Simulation summary

According to r2SCAN, the Y₅Ge₂O₁₂ (111̄) surface in C2/m, No. 12 has an electron work function of 5.91 eV.
At the r2SCAN level, the (112) surface of NbOsSi in Pnma shows a surface energy σ of 2.41 J m-2.
According to r²SCAN+rVV10, the h-YInO₃ (213̄0) surface has a surface energy σ of 1.36 J m-2.
According to r2SCAN, Mg2AsN3 in Cmc21 has a self-trapped hole level depth of 0.90 eV and a self-trapping energy of the hole polaron of 0.11 eV.